Task: estimate the GGA-PBEsol result for SnO2 in P4_2/nmc (remark: doubtful).
Answer: mean distance to the nearest neighbour 2.037 Å and mean distance from the Sn site to its 4 nearest neighbours 2.037 Å

Task: estimate the PBE+D3(BJ) result for InBiSe in P3m1 (+1.6% (0001) biaxial strain, out-of-plane dimension fixed).
Answer: mean distance to the nearest neighbour 2.987 Å, shortest distance from In to its first shell of neighbours 2.823 Å and longest distance from In to its first shell of neighbours 3.225 Å

Task: estimate the GGA-PBE result for NiCu in I4_1/amd (+2.25% (001) biaxial strain, out-of-plane dimension fixed).
Answer: mean distance to the nearest neighbour 2.543 Å, shortest distance from Ni to its first shell of neighbours 2.543 Å and longest distance from Ni to its first shell of neighbours 2.585 Å

Q: What does GGA-PBE give for ScMgBiSb in P4/nmm (fixed LaMgBiSb cell)?
A: The mean distance to the nearest neighbour is 3.134 Å and the mean distance from the Sc site to its 12 nearest neighbours is 3.584 Å.

Q: What does GGA-PBE give for a sheet of GeS (+2% biaxial strain in its plane)?
A: The mean distance to the nearest neighbour is 2.418 Å, the height between the outermost atoms is 2.550 Å, the shortest distance from S to its first shell of neighbours is 2.418 Å and the longest distance from S to its first shell of neighbours is 2.489 Å.

Task: estimate the PBE+D3(BJ) result for Mo4S2Se3Te3 in Pm (uniaxially strained by +1.5% along [100], zero transverse strain).
Answer: mean distance to the nearest neighbour 2.560 Å, shortest distance from Se to its first shell of neighbours 2.517 Å and longest distance from Se to its first shell of neighbours 2.654 Å

Task: estimate the GGA-PBEsol result for a two-dimensional crystal of BSb.
Answer: mean distance to the nearest neighbour 2.137 Å, height between the outermost atoms 0.000 Å, lattice constant a 3.702 Å and mean distance from the Sb site to its 3 nearest neighbours 2.137 Å

Task: estimate the GGA-PBEsol result for Mg3CTe in Pm-3m (+2.4% (001) biaxial strain, out-of-plane dimension fixed).
Answer: mean distance to the nearest neighbour 2.444 Å, shortest distance from Mg to its first shell of neighbours 2.230 Å and longest distance from Mg to its first shell of neighbours 2.283 Å

Q: What does PBE+D3(BJ) give for Ga3B3N5As in P3m1 (-2.4% (0001) biaxial strain, out-of-plane dimension fixed)?
A: The mean distance to the nearest neighbour is 1.745 Å, the shortest distance from As to its first shell of neighbours is 2.441 Å and the longest distance from As to its first shell of neighbours is 2.441 Å.

Task: estimate the GGA-PBEsol result for Nb2CN in R-3m (+2% (10-10) biaxial strain, out-of-plane dimension fixed).
Answer: mean distance to the nearest neighbour 2.202 Å, shortest distance from C to its first shell of neighbours 2.175 Å and longest distance from C to its first shell of neighbours 2.189 Å

Q: What does GGA-PBEsol give for YLuF6 in P2/m (remark: doubtful)?
A: The mean distance to the nearest neighbour is 2.214 Å.

Task: estimate the GGA-PBE result for Zr3GeO8 in Immm (uniaxially strained by +2% along [010], zero transverse strain).
Answer: mean distance to the nearest neighbour 2.014 Å, shortest distance from Zr to its first shell of neighbours 2.064 Å and longest distance from Zr to its first shell of neighbours 2.167 Å

Q: What does PBE+D3(BJ) give for HfGeTi2O8 in Pmm2 (+2.25% shear strain between [010] and [001])?
A: The mean distance to the nearest neighbour is 1.898 Å, the shortest distance from Hf to its first shell of neighbours is 1.927 Å and the longest distance from Hf to its first shell of neighbours is 2.029 Å.

Q: What does r2SCAN+D3(BJ) give for ScAl2B3N6 in P-6m2 (fixed GaAl2B3N6 cell)?
A: The mean distance to the nearest neighbour is 1.666 Å and the mean distance from the Sc site to its 3 nearest neighbours is 1.661 Å.

Task: estimate the GGA-PBE result for Na3Ag2F5 in Immm (uniaxially strained by +2% along [001], zero transverse strain).
Answer: mean distance to the nearest neighbour 2.387 Å, shortest distance from Na to its first shell of neighbours 2.325 Å and longest distance from Na to its first shell of neighbours 2.455 Å

Q: What does r²SCAN give for BaSn2PAs in P4mm (fixed BaZn2PAs cell)?
A: The mean distance to the nearest neighbour is 2.802 Å and the mean distance from the Sn site to its 8 nearest neighbours is 3.029 Å.

Q: What does GGA-PBEsol give for Cs2SnI6 in Fm-3m (+1.5% (001) biaxial strain, out-of-plane dimension fixed)?
A: The mean distance to the nearest neighbour is 3.151 Å, the shortest distance from I to its first shell of neighbours is 2.873 Å and the longest distance from I to its first shell of neighbours is 2.878 Å.

Task: estimate the rev-vdW-DF2 result for a two-dimensional crystal of GeSb2Se4 (uniaxially strained in-plane by +1%, normal to a shortest lattice vector).
Answer: mean distance to the nearest neighbour 2.783 Å, height between the outermost atoms 10.49 Å, shortest distance from Sb to its first shell of neighbours 2.794 Å, longest distance from Sb to its first shell of neighbours 3.003 Å and transverse strain in the plane -0.253 %

Task: estimate the GGA-PBE result for a two-dimensional crystal of InCr2FeO4I4 (remark: not the ground state).
Answer: mean distance to the nearest neighbour 2.280 Å, height between the outermost atoms 5.935 Å, lattice constant a 3.923 Å, lattice constant b 7.245 Å and mean distance from the I site to its 2 nearest neighbours 2.769 Å

Task: estimate the r²SCAN result for scheelite-type CaMoO4 (-1.5% (001) biaxial strain, out-of-plane dimension fixed).
Answer: mean distance to the nearest neighbour 1.880 Å, shortest distance from O to its first shell of neighbours 1.773 Å and longest distance from O to its first shell of neighbours 1.773 Å

Task: estimate the GGA-PBEsol result for NaCl-type NaI (+2.4% (110) biaxial strain, out-of-plane dimension fixed).
Answer: mean distance to the nearest neighbour 3.235 Å, shortest distance from Na to its first shell of neighbours 3.235 Å and longest distance from Na to its first shell of neighbours 3.273 Å

Q: What does GGA-PBEsol give for InBNAs in R3m (fixed GaBNAs cell)?
A: The mean distance to the nearest neighbour is 1.764 Å and the mean distance from the In site to its 3 nearest neighbours is 2.068 Å.

Q: What does GGA-PBEsol give for SrNi2Ge2 in I4/mmm (fixed LaNi2Ge2 cell)?
A: The mean distance to the nearest neighbour is 2.520 Å and the mean distance from the Sr site to its 18 nearest neighbours is 3.255 Å.

Task: estimate the r²SCAN result for Ti2NbN3 in Immm (+2.25% (001) biaxial strain, out-of-plane dimension fixed).
Answer: mean distance to the nearest neighbour 2.152 Å, shortest distance from Nb to its first shell of neighbours 2.200 Å and longest distance from Nb to its first shell of neighbours 2.220 Å

Q: What does GGA-PBEsol give for KScTi2O6 in Amm2 (on the lattice of KScSn2O6)?
A: The mean distance to the nearest neighbour is 1.958 Å and the mean distance from the Ti site to its 6 nearest neighbours is 2.065 Å.

Q: What does GGA-PBEsol give for GaAs in F-43m (on the lattice of GaP)?
A: The mean distance to the nearest neighbour is 2.354 Å and the mean distance from the As site to its 4 nearest neighbours is 2.354 Å.

Task: estimate the r²SCAN result for BaSr2Ti3O9 in P4/mmm (+1.6% (001) biaxial strain, out-of-plane dimension fixed).
Answer: mean distance to the nearest neighbour 2.142 Å, shortest distance from O to its first shell of neighbours 1.942 Å and longest distance from O to its first shell of neighbours 2.021 Å

Task: estimate the r²SCAN result for ScAlN2 in Cm (+3% uniaxial strain along [001], other dimensions held).
Answer: mean distance to the nearest neighbour 1.953 Å, shortest distance from Sc to its first shell of neighbours 2.078 Å and longest distance from Sc to its first shell of neighbours 2.173 Å

Q: What does GGA-PBEsol give for RbHg2AsSe in I-4m2 (on the lattice of RbCd2AsSe)?
A: The mean distance to the nearest neighbour is 2.746 Å and the mean distance from the Hg site to its 3 nearest neighbours is 2.607 Å.

Q: What does GGA-PBEsol give for MgZnTe2 in P3m1 (+1.6% biaxial strain in the (0001) plane, other dimensions held)?
A: The mean distance to the nearest neighbour is 2.696 Å, the shortest distance from Te to its first shell of neighbours is 2.652 Å and the longest distance from Te to its first shell of neighbours is 2.821 Å.

Q: What does PBE+D3(BJ) give for Hg2Sb2Te5 in P-3m1 (+2% (0001) biaxial strain, out-of-plane dimension fixed)?
A: The mean distance to the nearest neighbour is 3.057 Å, the shortest distance from Hg to its first shell of neighbours is 3.057 Å and the longest distance from Hg to its first shell of neighbours is 3.087 Å.

Task: estimate the GGA-PBE result for ferroelectric LiTaO3 (+1% (0001) biaxial strain, out-of-plane dimension fixed).
Answer: mean distance to the nearest neighbour 1.966 Å, shortest distance from Li to its first shell of neighbours 2.105 Å and longest distance from Li to its first shell of neighbours 2.324 Å